DFT results

Q: What does r2SCAN give for Ta3Co20B6 (space group Fm-3m, cubic)?
A: The volume is 10.0 Å³ per atom.

Q: What does r2SCAN give for HfZrGe (space group P4/mbm, tetragonal)?
A: The energy of formation is -0.76 eV per atom.

Q: What does r2SCAN+U give for FeGa3O6 (space group P-1, triclinic)?
A: The largest atomic moment is 3.79 μB, the magnetisation is 0.00 T and the lead of parallel spins over the best other order is -7 meV per magnetic atom.

Q: What does r2SCAN give for ScTiN2 (space group I41/amd, tetragonal)?
A: The net moment is 0.00 μB per atom.

Task: estimate the PBEsol against the same mixture relaxed again result for GeSi8C9 (space group P3m1) (compare: mixture).
Answer: energy in PBEsol above the mixture of its competing phases 49 meV per atom

Q: What does r2SCAN give for ScZr2NbN4 (space group P63/mmc, hexagonal)?
A: The energy of formation is -1.81 eV per atom.

Q: What does r2SCAN give for LiSr3Ca2YMg11N12 (space group Cm, monoclinic)?
A: The energy of formation is -0.95 eV per atom.

Task: estimate the r2SCAN+rVV10 result for AgMgZnAlTe4 (space group I-4, tetragonal).
Answer: calculated band gap 2.02 eV

Task: estimate the r2SCAN result for interstitial Cu in In18WN20 (space group P21/m, monoclinic) (remark: may include the filling of a band).
Answer: binding energy of one added Cu atom 0.28 eV

Q: What does PBEsol give for Ta3Al (space group Pm-3n, cubic)?
A: The density is 13.85 g/cm³, the energy above competing phases is 71 meV/atom and the states at Fermi level is 1.49 per eV per atom.

Task: estimate the r2SCAN result for ZnB2O4 (space group I-42d, tetragonal).
Answer: energy of formation -2.31 eV per atom

Task: estimate the r2SCAN result for Be9Zn3As4Te6 (space group C222, orthorhombic) (gap: HSE06, wavelength: 589, thickness: 500).
Answer: calculated Kane energy of the transition across the least direct gap 0.03 eV